DFT results

Within DFT-PBEsol, tetragonal Fe₄Ni₃Pt (I4/mmm) is found to have a magnetic moment of 1.60 μB/atom.
Within DFT-r2SCAN, orthorhombic CY₃ (Immm) is found to have a lattice constant a of 3.614 Å, a lattice constant b of 5.017 Å, a lattice constant c of 11.42 Å, a density of 4.472 g/cm³, a mean distance to the nearest neighbour of 2.482 Å and a mean distance from Y to its 2 nearest neighbours of 2.485 Å.
Within DFT-HSE06, tetragonal F₄K₂Zn (I4/mmm) is found to have a lattice constant a of 4.087 Å and a lattice constant c of 13.14 Å. In experiments on it, a = 4.058, c = 13.109 Å (K2NiF4 type).
Within DFT-HSE06, hexagonal close-packed Sn is found to have a density of states within about 0.2 eV of the Fermi level of 0.464 states/eV per atom and a mean Fermi velocity of 13.70 10⁵ m/s.